DFT results

Calculations on a neutral Li vacancy (3-fold site) in Li2HfMoO6 [R3] (40-site supercell) with PBEsol yield a net spin moment of the cell of 0.999 μB and a largest spin moment on one atom of 0.106 μB.

Calculations on neutral H in an interstitial position in ordered Ge0.25Si0.75 [P2_1/m] (32-site supercell) with PBEsol (remark: doubtful) yield a net spin moment of the cell of 0.001 μB and a largest spin moment on one atom of 0.000 μB.

With PBEsol, we obtain for a neutral Sb vacancy in Al3PAsSb [P3m1] (24-site supercell) (remark: doubtful) a net spin moment of the cell of 0.999 μB.

With PBEsol, we obtain for a neutral Mg vacancy (site 1 of 2) in ordered Mg0.75Zn0.25O [Cmmm] (32-site supercell) (remark: doubtful: the cell isn't fully relaxed) a net spin moment of the cell of 1.541 μB and a largest spin moment on one atom of 0.130 μB.

With PBEsol, we obtain for Sb substituting for S in LiScS2 [R-3m] (1 in 14) a net spin moment of the cell of 0.924 μB and a largest spin moment on one atom of 0.220 μB.

Calculations on a neutral In-on-P antisite defect in In3AlGa2P3As3 [P31m] (36-site supercell) with r²SCAN (remark: doubtful: the moment doesn't fit the electron count, so bands are partly filled on this k-mesh) yield a net spin moment of the cell of 0.750 μB and a largest spin moment on one atom of 0.054 μB.

With PBE, we obtain for a neutral F vacancy (next to 1 Ca, 6 F and 3 Pb) in CaPbF4 [R-3m] (24-atom supercell under -1% (0001) biaxial strain ({111} of the parent cubic lattice)) (remark: doubtful) a net spin moment of the cell of 0.125 μB and a largest spin moment on one atom of 0.030 μB.

With r²SCAN, we obtain for Ta incorporated on the Os sublattice in marcasite-type osmium diantimonide (substitution level 1/8) a net spin moment of the cell of 1 μB and a largest spin moment on one atom of 0.493 μB.

Calculations on In incorporated on the Ti sublattice in Mn2TiSnO6 [R3] (substitution level 1/4) with PBE yield a net spin moment of the cell of 1 μB and a largest spin moment on one atom of 4.038 μB.

Calculations on neutral interstitial Rb in RbMg2AsSe [I-4m2] ((001) biaxial strain ε = -1% (indexed on the ordered crystal's axes), 25 atoms per cell) with HSE06 (remark: doubtful) yield a net spin moment of the cell of 0.000 μB and a largest spin moment on one atom of 0.000 μB.

With PBE, we obtain for Ti substituting for Al (6-fold site) in YAl3N4 [C2/m] (1 in 12) (remark: doubtful: the moment doesn't fit the electron count, so bands are partly filled on this k-mesh) a net spin moment of the cell of 0.725 μB and a largest spin moment on one atom of 0.437 μB.

With r²SCAN, we obtain for Si incorporated on the Ga sublattice (site 1 of 2) in GaAl2Sb3 [P3m1] (substitution level 1/6) (remark: doubtful) a net spin moment of the cell of 0.381 μB and a largest spin moment on one atom of 0.048 μB.

Calculations on Ta incorporated on the Ti sublattice in titanium orthosilicate (TiSiO4) [C2] (substitution level 1/6) with PBE yield a net spin moment of the cell of 1.001 μB and a largest spin moment on one atom of 0.198 μB.

Calculations on a substitutional P impurity in a sheet of carbon (C) (substitution level 1/32) with WC yield a net spin moment of the cell of 0.961 μB and a largest spin moment on one atom of 0.053 μB.

Calculations on a neutral Zr-on-I antisite in a sheet of ZrPI (36-atom cell) with PBEsol yield a net spin moment of the cell of 1 μB and a largest spin moment on one atom of 0.269 μB.

With PBEsol, we obtain for C incorporated on the N sublattice in Al3NO3 [R-3m] (substitution level 1/4) a net spin moment of the cell of 1 μB and a largest spin moment on one atom of 0.409 μB.

Calculations on a neutral Ga vacancy (site 6 of 6) in Ga6P5As [Cm] (36-atom cell) with HSE03 (remark: doubtful) yield a net spin moment of the cell of 1 μB.

Calculations on Sc incorporated on the W sublattice in ordered W0.5Mo0.5S2 [P-6m2] (substitution level 1/4) with r2SCAN+D3(BJ) (remark: doubtful: the moment doesn't fit the electron count, so bands are partly filled on this k-mesh) yield a net spin moment of the cell of 1.313 μB and a largest spin moment on one atom of 0.239 μB.

With PBE, we obtain for Sn substituting for Nb in Li2TaNbO6 [R3] (1 in 4) a net spin moment of the cell of 0.999 μB and a largest spin moment on one atom of 0.090 μB.

Calculations on a neutral N vacancy (site 1 of 4) in α-silicon nitride [P31c] (28-site supercell) with PBE+D3(BJ) yield a net spin moment of the cell of 1 μB and a largest spin moment on one atom of 0.206 μB.

Calculations on a substitutional Sb impurity in sulfur (S) [P3_121] (substitution level 1/27) with PBE yield a net spin moment of the cell of 1 μB and a largest spin moment on one atom of 0.287 μB.

Calculations on a neutral Zn vacancy (site 1 of 3) in MgZn5O6 [R3] (24-atom cell) with PBEsol (remark: doubtful: the moment doesn't fit the electron count, so bands are partly filled on this k-mesh) yield a net spin moment of the cell of 1.722 μB and a largest spin moment on one atom of 0.287 μB.

With r²SCAN, we obtain for Ta incorporated on the W sublattice in ordered W0.5Mo0.5O3 [P4mm] (substitution level 1/4) (remark: doubtful) a net spin moment of the cell of 0.190 μB and a largest spin moment on one atom of 0.016 μB.

With RPBE, we obtain for a neutral As vacancy (site 1 of 2) in Al3PAs2 [P3m1] (54-site supercell) (remark: doubtful) a net spin moment of the cell of 0.968 μB.

With PBE, we obtain for Sb incorporated on the Si sublattice (site 1 of 2) in LaSi2TaO8 [I-4m2] (25% Sb doping) (remark: doubtful) a net spin moment of the cell of 0.103 μB and a largest spin moment on one atom of 0.021 μB.

Calculations on I incorporated on the Te sublattice in wurtzite magnesium telluride (doped at 1 in 18, biaxially strained by -0.5% in the (0001) plane) with PBE (remark: doubtful) yield a net spin moment of the cell of 0.218 μB and a largest spin moment on one atom of 0.005 μB.

With PBE+D3(BJ), we obtain for neutral H in an interstitial position in β-cesium chloride (32-site supercell) a net spin moment of the cell of 1 μB and a largest spin moment on one atom of 0.357 μB.

With PBE, we obtain for neutral H in an interstitial position in NaCl-type thallium bromide (32-site supercell) a net spin moment of the cell of 1 μB.

With HSEsol, we obtain for Cd incorporated on the Y sublattice (site 3 of 4) in YInN2 [Imm2] (substitution level 1/8) (remark: doubtful) a net spin moment of the cell of 1 μB.

Calculations on Ag substituting for Cd in CdGa2GeN4 [I-4] (under +1.5% of biaxial strain in the (001) plane, 1 in 4) with LDA (remark: doubtful) yield a net spin moment of the cell of 0.331 μB and a largest spin moment on one atom of 0.077 μB.

Calculations on Ga incorporated on the Sn sublattice (site 2 of 2) in ordered Sn0.75Ge0.25O2 [Immm] (substitution level 1/6) with LDA (remark: doubtful) yield a net spin moment of the cell of 0.151 μB and a largest spin moment on one atom of 0.023 μB.

With PBE, we obtain for Sn incorporated on the Cr sublattice in CuAlCr4S8 [I-4m2] (substitution level 1/8) a net spin moment of the cell of 20 μB and a largest spin moment on one atom of 2.666 μB.